Calculated properties

## MgPtAgGa [F-43m], (110) surface, 8.9 Å film
r2SCAN+SOC results
calculated E_gap: 0.00 eV

## trigonal PdNi2 [P-3m1]
HSE06 hybrid DFT results
calculated E_gap: 0.00 eV

## tetragonal Pt3Ni5 [P4/mmm]
HSE06 hybrid DFT results
calculated E_gap: 0.00 eV

## orthorhombic B2NP (110) [Pmc2_1], t_film = 10.0 Å
SCAN results
calculated E_gap: 1.26 eV